Simulation summary

Q: What does r2SCAN0 give for SrTiF$_6$ (space group Fm$\bar{3}$m)?
A: The calculated energy gap is 8.5 eV.

Q: What does HSE06 hybrid DFT give for LiSbO$_3$ (space group C2/m)?
A: The calculated energy gap is 4.8 eV.